Simulation summary

When a C atom (in C13H17HfO; bonded to 3 H and O) of the adsorbed product of the step O-H* + Hf(MeCp)2Me(OMe) → O-Hf(MeCp)2(OMe)* + CH4 on hydroxylated monoclinic HfO2(-111) surface (2.3 terminal OH/nm², 2.3 bridging OH/nm²) (surface coverage 0.76 nm⁻²) is calculated with PBEsol ΔSCF on r2SCAN+rVV10 geometries (remark: its lab check passed, but had no case like this; the product may have lower forms), the EB(C 1s) (adsorbate-free surface E_vac = 0, calibrated to one experimental line) is 291.19 eV.
When a C atom (in C7H9Ru; bonded to 3 H and C) of the adsorbed product of the step O-H* + Ru(EtCp)2 → O-Ru(EtCp)* + EtCpH on hydroxylated α-Al2O3(0001), with 15.3 bridging OH per nm² (coverage 0.73 per nm²) is calculated with r2SCAN ΔSCF on r2SCAN+rVV10 geometries (remark: its lab check passed, but had no case like this; the product may have lower forms), the EB(C 1s) (adsorbate-free surface E_vac = 0, calibrated to one experimental line) is 289.25 eV.
We ran r2SCAN ΔSCF on r2SCAN+rVV10 geometries on a C atom (bonded to 3 H and C; one of 3 alike) of intact adsorbed Y(MeCp)3 on silanol-terminated SiO2 (α-cristobalite, (101) face) with 4.9 single ≡Si–OH sites per nm² (surface coverage 0.61 nm⁻²) (remark: its lab check passed, but had no case like this) and found that its EB(C 1s) (adsorbate-free surface E_vac = 0, calibrated to one experimental line) is 290.11 eV.
When a C atom (bonded to H, O and 2 C; one of 4 alike) of intact adsorbed Hf(OiPr)4 on β-Si3N4(0001) with 6.0 NH2 and 6.0 NH per nm² (coverage 0.67 per nm²) is calculated with PBEsol ΔSCF on r2SCAN+rVV10 geometries (remark: its lab check passed, but had no case like this), the EB(C 1s) (adsorbate-free surface E_vac = 0, calibrated to one experimental line) is 290.50 eV.
When a C atom (bonded to 3 H and O; one of 4 alike) of intact adsorbed Hf(OMe)4 on Ru(0001)-(2×2) with 0.25 ML of O in hcp sites (surface coverage 0.99 nm⁻²) is calculated with r2SCAN ΔSCF on r2SCAN+rVV10 geometries (remark: its lab check passed, but had no case like this), the C 1s core-electron binding energy (CEBE) from EF on a scale anchored to one measured line is 285.84 eV.
When a C atom (in CH3; bonded to 3 H, and to Si of the surface) of reacted AlMe3 (split into C2H6Al (on Ge and Si) and CH3 (on Si)) on pristine Si0.5Ge0.5(100) with buckled dimers in a p(2×2) arrangement (surface coverage 0.82 nm⁻²) is calculated with PBEsol ΔSCF on r2SCAN+rVV10 geometries (remark: its lab check passed, but had no case like this; one random arrangement of the alloy; other products may be lower), the EB(C 1s) (adsorbate-free surface E_vac = 0, calibrated to one experimental line) is 288.83 eV.
We ran HSE06 ΔSCF on r2SCAN+rVV10 geometries on a C atom (bonded to 3 H and Al; one of 3 alike) of intact adsorbed AlMe3 on (3NH2 + NH3)/AlN(0001) with one adsorbate on each top-layer Al (surface coverage 1.00 nm⁻²) (remark: its lab check passed, but had no case like this; the slab has an unscreened polarization field; the slab's own field lowers the top's lines by roughly 0.55 eV against the substrate's) and found that its EB(C 1s) (adsorbate-free surface E_vac = 0, calibrated to one experimental line) is 287.03 eV.
We ran RPBE ΔSCF on r2SCAN+rVV10 geometries on a C atom (bonded to N and 3 C) of gaseous (tert-butylimido)tris(dimethylamido)tantalum (Ta(NtBu)(NMe2)3) (isolated gas-phase molecule) (remark: its lab check passed, but lacked some of these elements) and found that its vacuum-referenced C 1s core-level binding energy calibrated against one experimental peak is 290.82 eV and its ΔBE(C 1s) vs. gas-phase CH4 (reference C bonded to 4 H) is -0.02 eV.